## BiSbSe2Te [R3m], sheet, 1 layer
PBEsol+D3 results
VBM depth below vacuum: 5.42 eV

## Ta4C2SbAs [P-6m2], Si substituting for As, 1 in 4
rMS-RPBEl results
D(E) averaged from about 0.4 eV below to about 0.4 eV above E$_F$: 0.365 states/eV per atom

## Cd4 Mg2 S2 Se1 Te3 [C2, monoclinic]
PBEsol results
remark: doubtful: the cell and its end members may not have kept one structure
ΔH$_{mix}$ relative to MgCd$_2$SSe$_2$ (Immm) and MgCd$_2$STe$_2$ (Immm): 5.452 meV/atom

## Co1 Mg1 Ru1 V1 [F$\bar{4}$3m, cubic], neutral vacant cobalt site, simulation box of 32 atoms
v2-sregTM results
remark: doubtful: the average over energy may be far from the value at the Fermi level itself, and can even change the other way
D(E) averaged from about 0.4 eV below to about 0.4 eV above E$_F$: 0.501 states/eV per atom